First-principles data

compound, space group, case, theory, mean isomer shift δ with respect to metallic ruthenium [mm/s]
tetragonal WRu3, "I4/mmm, No. 139", Ru-99 Moessbauer spectrometry, DFT-r2SCAN, 0.03
monoclinic GdYRu2Si4, "Pm, No. 6", Ru-99 Moessbauer spectrometry, DFT-r2SCAN, -0.23
orthorhombic Ti6MoRu5, "Immm, No. 71", Ru-99 Moessbauer spectrometry, DFT-r2SCAN, 0.04
monoclinic La6Ru3Bi, "P21/m, No. 11", Ru-99 Moessbauer spectrometry, DFT-r2SCAN, 0.33
monoclinic ordered RuSb1.5P0.5, "Pm, No. 6", Ru-99 Moessbauer spectrometry, DFT-r2SCAN, -0.47
tetragonal TaRu3Si2, "P4/mmm, No. 123", Ru-99 Moessbauer spectrometry, DFT-r2SCAN, -0.30
orthorhombic Ta4VRu3, "Pmmm, No. 47", Ru-99 Moessbauer spectrometry, DFT-r2SCAN, 0.02
hexagonal CoRu3, "P-6m2, No. 187", Ru-99 Moessbauer spectrometry, DFT-r2SCAN, 0.06